Simulation summary

formula	system	method	remark	mean B–N distance (defect B to 2 N neighbours) [Å]	mean Li–N distance (defect Li to 3 N neighbours) [Å]
w-aluminum nitride	boron on the aluminum site neighboring lithium on the aluminum site, q = -1, point group C1	HSE06 at r²SCAN's lattice	further local modes may be missing	1.626	1.953